## layered hexagonal phase of ZnO with silicon on 2.08% of the cation sites and a compensating cation-vacancy concentration of 2.08% of those sites, constrained to stay flat, zero stress, one Zn46SiO48 special quasirandom structure (SQS)
r2SCAN results
remark: the same calculation in HSE06 missed its lab check
calculated E_gap (counting any defect levels): 1.23 eV

## Ag-doped polar orthorhombic Hf0.5Zr0.5O2 (Pca2₁) with Ag on 6.25% of cation sites and charge-compensating vacancies on 4.69% of O sites, zero stress, one Hf15Zr15Ag2O61 special quasirandom structure (SQS)
r2SCAN+rVV10 results
remark: not checked against measurements
calculated E_gap (counting any defect levels): 2.85 eV

## an α-In2Se3-type monolayer of AlGaSSe2 (Se-Al-S-Ga-Se from the bottom), relaxed from a polar start, fourfold metal below and sixfold above
PBEsol results
remark: not checked against measurements; another form is lower than the polar one
calculated E_gap: 1.29 eV

## antiparallel bilayer of GaSe-type AlS on GaS in AbbA BaaB stacking, bottom-up stacking notation, uppercase anions, strained into a commensurate 1×1 cell
rev-vdW-DF2 with spin-orbit coupling results
remark: not checked against measurements
calculated E_gap: 1.84 eV

## In-doped wurtzite GaN with In on 8.33% of cation sites, biaxially strained (0%) (0001) film, single Ga44In4N48 SQS, coherent polarization reversal through the layered hexagonal phase
HSE06 on r2SCAN+rVV10 geometries results
calculated E_gap (at the transition state): 3.07 eV

## wurtzite AlN with Mg on 18.8% of the cation sites and compensating vacancies on 6.25% of the N sites, stress-free, one quasi-random Al39Mg9N45 cell
HSE06 on r2SCAN+rVV10 geometries results
remark: this method missed its lab check
calculated E_gap (counting any defect levels): 1.99 eV

## layered hexagonal (held flat) BeO with Mg on 41.7% of the cation sites, stress-free, one quasi-random Be28Mg20O48 cell
HSE06 on r2SCAN+rVV10 geometries results
remark: this method missed its lab check
calculated E_gap (counting any defect levels): 5.93 eV

## Ti-doped Pbcn HfO2 (12.5 cat.% Ti), epitaxially strained to the (001) plane of the polar phase at -2% biaxial strain, in its own lowest-energy orientation, single Hf28Ti4O64 SQS
r2SCAN+rVV10 results
remark: not checked against measurements
calculated E_gap (counting any defect levels): 3.80 eV

## polar Pca2₁ Hf0.5Zr0.5O2 with anion-site N at 3.12% and charge-compensating O vacancies at 1.56% of the O sites, film orientation (111), -2% biaxial strain, single quasi-random Hf16Zr16O61N2 supercell, lowest unconstrained path located for switching 32 formula units
HSE06 on r2SCAN+rVV10 geometries results
calculated E_gap (at the transition state): 4.76 eV

## Y,W-codoped polar orthorhombic Hf0.5Zr0.5O2 (Pca2₁) with 6.25% Y and 3.12% W on the cation sites, zero stress, one Zr15Hf14Y2WO64 special quasirandom structure (SQS)
HSE06 results
remark: not checked against measurements
calculated E_gap (counting any defect levels): 4.14 eV

## P21/c Hf0.5Zr0.5O2 with 9.38% of the cations replaced by Al and 9.38% by V, zero stress, one Hf13Zr13Al3V3O64 special quasirandom structure (SQS)
HSE06 results
remark: not checked against measurements
calculated E_gap (counting any defect levels): 3.70 eV

## wurtzite GaN alloyed with Li and Si at 2.08% and 4.17% of the cation sites, respectively, zero stress, one Ga45Si2LiN48 SQS supercell, best unconstrained minimum-energy path found for switching 48 f.u.
HSE06 on r2SCAN+rVV10 geometries results
calculated E_gap (at the transition state): 2.85 eV